Calculated properties

Within rev-vdW-DF2, Zr in place of one Al atom 4.2 Å below the Al/Ni-terminated NiAl(110) surface is found to have a Zr height above the topmost atoms of the clean surface of -4.08 Å, a Zr offset from the lattice site of 0.08 Å, a d_min(Zr–Ni) of 2.56 Å, a d_min(Zr–Al) of 2.92 Å, a net Bader charge of Zr of 1.31 e and a maximum host-atom displacement Δr_max of 0.16 Å.